Calculated properties

Formula; Space group; Case; Functional; Remark; Result
rhombohedral dibismuth triselenide; R-3m; P substitutional on Se, substitutional on Wyckoff site 6c, surrounded by 3 bismuth atoms at a mean 2.85 Å, atoms taken from and returned to the pure elements; rev-vdW-DF2 with HSE06 band edges; not checked against measurements; "defect formation energy with EF halfway between the VBM and CBM 1.43 eV; defect charge state q (EF at midgap) -1 e"
a-Nb2O5; -; reaction Nb-O + H2S → Nb-SH + H-O of one molecule with one Nb-O bond, one site picked for a low-lying product, d(Nb–O) = 1.83 Å, ∠Nb–O–Nb = 109°, attacked Nb bound to 5 O, leaving O to 2 Nb; r2SCAN+rVV10; "this method missed its lab check on reaction energies; a learned potential made the glass; other bonds change too; the search is unsure in glasses with a metal; the attacked bond doesn't fully break"; E(product) − E(empty glass) − E(free molecule) -0.70 eV
elementary step HCHO* → HCO* + H* on Cl-covered Ru(0001) with 5.9 preadsorbed Cl atoms per nm²; -; A = 1.02 nm²; r2SCAN+rVV10//rev-vdW-DF2; "the same calculation in rev-vdW-DF2 missed its lab check on clean surfaces' barriers; any barrier to entering the layer is left out"; transition-state energy relative to the gas-phase reactant -0.88 eV
monoclinic hafnium(IV) oxide; P21/c; defect pair of a N substitutional on O and a La substitutional on Hf, charge -1, spin 1/2, on the O site with 4 Hf at a mean 2.20 Å, about C1 symmetry, nucleus: O with 4 Hf at 2.11 to 2.32 Å, 2.58 Å from the atom with the most spin; r2SCAN on HSE06 geometries; "this charge is never the stable one; in a test radical the isotropic part was over 25% off the all-electron value"; "Fermi contact hyperfine coupling a_iso of ¹⁷O -16.7 MHz; A_dip(¹⁷O) (A∥ = A_iso + 2A_dip) -6.29 MHz"
alpha-germanium(II) telluride; -; O substitutional on Te; r2SCAN+rVV10 with HSE06 band edges; "a further charge may be stable; a charge may not be stable; this method missed its lab check"; q_min (lowest stable charge state) -4 e
α-cristobalite SiO2(101) with 4.9 single silanols per nm²; -; "band of the Si-O stretch of OH bonded to Si (mixed with the bend of OH bonded to Si; motion of the slab's own bonds; the lower in wavenumber of 2 such; one mode per cell) at the reacting site before the step O-MoOCl3* + H2S → O-MoOCl2(SH)* + HCl (earlier: MoOCl4 binds at O-H and loses Cl as HCl), 1.6 nm² cell"; GGA-PBEsol; -; mean length of the bonds involved in the stretch 1.643 Å
CH3CH2I* → C2H5* + I* on Cp-precovered Rh(111) (1.9 Cp/nm²); -; A = 1.57 nm²; harmonic transition-state theory on RPBE//rev-vdW-DF2; the reactant is unbound in this method, so this means little; "log10 of the forward rate constant in s⁻¹ at 200 °C 8.0; log10 of the forward rate constant in s⁻¹ at 300 °C 8.9; log10 of the forward rate constant in s⁻¹ at 400 °C 9.5"
Nb(CH3)3Cl2···N2H4 precursor complex on the gas-phase protolysis pathway to Nb(NH2NH)(CH3)2Cl2 + CH4; -; singlet state; PBE0-D3(BJ)//ωB97X-D3(BJ); not checked against measurements; H − H(separated reactants) at 298 K -55.4 kJ/mol